Computed values

PBEsol gives tetragonal K3O8Ta (I-42m) (+1.6% biaxial strain in the (001) plane) an effective mass of electrons of 1.48 m0.

PW91 gives a sheet of WMoSe4 (-1% biaxial strain in its plane) (remark: doubtful) an effective mass of electrons of 0.68 m0.